compound  space group  theory  remark  result
In2BP3  I-4m2  AM05  doubtful: the gap is so narrow that the bands may be inverted  hole conductivity effective mass (directional harmonic mean) 0.149 mₑ
KNaCdS2  I-4m2  r2SCAN+D3(BJ)  -  hole conductivity effective mass (directional harmonic mean) 0.783 mₑ
ScTlS2  R-3m  vdW-DF3-opt1  -  hole conductivity effective mass (directional harmonic mean) 0.305 mₑ
Mg4NbPN6  Cm  PBEsol  -  hole conductivity effective mass (directional harmonic mean) 1.610 mₑ; arithmetic mean of the Voigt and Reuss shear moduli 62.63 GPa; isotropic Young's modulus in the Voigt–Reuss–Hill (VRH) scheme 163.2 GPa; Hill-averaged Poisson ratio 0.303; polycrystalline P-wave velocity 7.948 km s⁻¹